Computed values

| Crystal | Case | Functional | Remark | Ground-state Bader charge of Cl [e] | Cl Bader charge (core-hole state, incl. hole charge) [e] | Change in adsorbate Bader electron population from the ground state to the core-hole state (overestimates electron transfer) |
|---|---|---|---|---|---|---|
| surface-hydroxylated m-HfO2(-111) (2.3 OH_t and 2.3 OH_br per nm²) | Cl atom (bonded to Al) of intact adsorbed AlCl3, at a coverage of 0.76/nm² | r2SCAN on r2SCAN+rVV10 geometries | - | -0.82 | 0.02 | 0.15 |
| Al2O3(0001) (α phase, clean surface) | Cl atom (bonded to Al of the surface; Cl-surface Al 2.12 Å) of the adsorbed product of the step HfCl3* → HfCl2* + Cl* (earlier: HfCl4 dissociates at its bond to Cl), at a coverage of 0.73/nm² | r2SCAN on r2SCAN+rVV10 geometries | the product may have lower forms | -0.83 | 0.04 | 0.14 |